Calculated properties

Task: estimate the optB86b-vdW result for rock-salt aluminum nitride.
Answer: B0 261 GPa
Experiment gives it a bulk modulus of 221 GPa (rocksalt).

Task: estimate the MACE-MPA-0 (machine-learned potential) result for cubic barium zirconate (starting from the Pm-3m structure).
Answer: B0 150 GPa

Q: What does DFT (PBEsol) give for InScO3 (R3c, rhombohedral)?
A: The B0 is 175 GPa.

Q: What does PET-OMat-S (machine-learned potential) give for Al5P3As2 (R3m, rhombohedral)?
A: The B0 is 76 GPa.

Task: estimate the MACE-MPA-0 (machine-learned potential) result for Hf2RuKO6 (C2/m, monoclinic).
Answer: B0 74 GPa

Task: estimate the PET-MAD-S 1.6 (machine-learned potential) result for Cd4Zn3SeTe6 (R3m).
Answer: B0 42 GPa

Task: estimate the DFT (PBEsol) result for Bi2Na (Fd-3m, cubic).
Answer: B0 36 GPa

Q: What does PET-MAD-S 1.6 (machine-learned potential) give for NbGe2 (I4/mmm)?
A: The B0 is 134 GPa.

Task: estimate the r2SCAN+rVV10 result for MgSnTe2 (P4/mmm).
Answer: B0 49 GPa

Task: estimate the PET-MAD-S 1.6 (machine-learned potential) result for AlGa4As5 (I-4m2, tetragonal).
Answer: B0 64 GPa

Task: estimate the MACE-MPA-0 (machine-learned potential) result for Zn4TeSe3 (P-43m).
Answer: B0 53 GPa

Q: What does DFT (r2SCAN) give for tetragonal zirconia?
A: The B0 is 188 GPa.
Measurements on ZrO2 (phase not stated) find a bulk modulus of 212 GPa.

Task: estimate the MACE-MPA-0 (machine-learned potential) result for TiIr4Al (F-43m).
Answer: B0 233 GPa

Q: What does EAM (force field) give for Cu3Co3Fe2 (P-4m2, tetragonal)?
A: The B0 is 129 GPa.

Task: estimate the DFT (PBEsol) result for Pd3Mg2O8 (P6_3mc, hexagonal).
Answer: B0 136 GPa

Task: estimate the DFT (PBEsol) result for pyrochlore Sb2Mn2O7 (remark: not the ground state).
Answer: B0 194 GPa